First-principles data

* orthorhombic Ag2SiTe3(010) surface [Cmc21], 7.6 Å thick film: PBEsol specific surface energy 0.19 J/m²
* rhombohedral Be2Zn3Se5(11-20) surface [R3m], 7.7 Å thick film: vdW-DF2 (remark: doubtful: it includes the strain energy of another functional's geometry) specific surface energy 0.29 J/m²
* orthorhombic TaNb2Mo3(010) surface [Amm2], 4.8 Å thick film: PBEsol specific surface energy 3.23 J/m²
* CaSc2Pt3 [P4/mmm], (101) surface, 12.4 Å film: r²SCAN specific surface energy 1.59 J/m²
* cubic NaSrAs(110) surface [F-43m], 10.1 Å thick film: revTPSS (remark: doubtful: it includes the strain energy of another functional's geometry) specific surface energy 0.54 J/m²
* monoclinic CsI4(001) surface [P21/c], 20.4 Å thick film: r²SCAN specific surface energy 0.08 J/m²
* orthorhombic CaMgGe(001) surface [Pnma], 12.4 Å thick film: r²SCAN+rVV10 specific surface energy 1.02 J/m²
* rhombohedral Ta2Mo5(0001) surface [R-3m], 12.8 Å thick film: r²SCAN specific surface energy 3.11 J/m²
* monoclinic Y6Bi5Te(010) surface [C2/m], 19.8 Å thick film: SevenNet-0 (machine-learned potential) specific surface energy 0.75 J/m²
* tetragonal MgPt2In(100) surface [I4/mmm], 10.4 Å thick film: PBEsol specific surface energy 1.36 J/m²
* tetragonal Sr2HfSnO6(100) surface [I4/m], 5.7 Å thick film: r²SCAN specific surface energy 1.25 J/m²
* rhombohedral ScRu2CoGa4(11-20) surface [R-3m], 10.6 Å thick film: PET-OMat-S (machine-learned potential) specific surface energy 1.27 J/m²
* hexagonal MnGe (manganese monogermanide) [P6/mmm], (10-10) slab, 15.9 Å thick film: PBEsol specific surface energy 1.58 J/m²
* tetragonal Rb4HfTe4(110) surface [I-42m], 20.9 Å thick film: r²SCAN specific surface energy 0.21 J/m²
* tetragonal Mn4FeNi5(110) surface [P4/mmm], 7.7 Å thick film: HSE06 (remark: doubtful: it includes the strain energy of another functional's geometry) specific surface energy 1.79 J/m²
* tetragonal BaAu2Si(110) surface [I41/amd], 3.8 Å thick film: SevenNet-0 (machine-learned potential) specific surface energy 0.58 J/m²
* trigonal Mg2Sc3Pd4(0001) surface [P-3m1], 8.7 Å thick film: PBEsol specific surface energy 1.06 J/m²
* O3-sodium titanium disulfide(11-20) surface [R-3m], 13.9 Å thick film: SevenNet-l3i5 (machine-learned potential) specific surface energy 0.48 J/m²
* BaIrPdIn2 [P4/nmm], (100) surface, 4.7 Å film: r²SCAN+SOC (remark: doubtful: it includes the strain energy of another functional's geometry) specific surface energy 0.68 J/m²
* orthorhombic LaCoGe2(001) surface [Cmcm], 10.5 Å thick film: PET-OMat-S (machine-learned potential) specific surface energy 1.05 J/m²
* tetragonal Ba2NbO4(001) surface [I4/mmm], 13.2 Å thick film: optPBE-vdW (remark: doubtful: it includes the strain energy of another functional's geometry) specific surface energy 0.56 J/m²
* orthorhombic Zn2TaN3(100) surface [Cmc21], 9.7 Å thick film: HISS (remark: doubtful: it includes the strain energy of another functional's geometry) specific surface energy 1.07 J/m²
* tetragonal MoCr3Rh4(100) surface [I4/mmm], 5.6 Å thick film: PBEsol (remark: not the ground state; doubtful) specific surface energy 2.98 J/m²
* LaAgZn2 [Fm-3m], (110) surface, 7.2 Å film: PBEsol specific surface energy 0.97 J/m²